* CdPb2S2Se (P3m1), point defect Bi_{Cd}, 1/4 substitution: rev-vdW-DF2 (remark: doubtful: it includes the strain energy of another functional's geometry) substitution energy 0.8 eV
* FeNiP (iron nickel phosphide) (P-62m), point defect Ni_{P} (q = 0) (next to 6 Fe and 3 Ni), periodic cell with 27 atoms: DFT (PBE) average outward relaxation of the first-neighbor shell around the defect 0.077 Å, displacement d_max of the most displaced host atom 0.923 Å
* WN (tungsten nitride) (P63/mmc): r2SCAN meta-GGA N(E) within ~0.4 eV of EF 0.332 states/eV per atom
* intermetallic RuCo3Ni2 (P3m1), (11-20) slab, film 7.6 angstroms in thickness: vdW-DF2 net spin moment 1.1 μB/atom